First-principles data

- nickel monosilicide (NiSi) (space group No. 62), (011) surface plane, outer planes as cut: Ni2/Ni2/Si2/Si2 at depths of 0.0/0.4/1.1/2.1 Å, axes: 5.2 × 3.4 × 5.6 Å: r2SCAN+rVV10//rev-vdW-DF2 (remark: not checked against measurements) E<sub>vac</sub> − E<sub>F</sub> 4.61 eV; vs experiment: NiSi (Pnma): work function 4.84 eV
- TiN (space group Fm-3m), (332) surface, unreconstructed, vicinal to N-ended (111), lowest-energy edge termination in PBEsol at midway chemical potentials, whose least coordinated atom is N with 3 neighbours, with 0.67 fewer N atoms per period than the crystal and its terraces would have: LDA on rescaled PBEsol geometries (remark: not checked against measurements) E<sub>vac</sub> − E<sub>F</sub> 5.89 eV; vs experiment: TiN (Fm-3m): work function 4.7 eV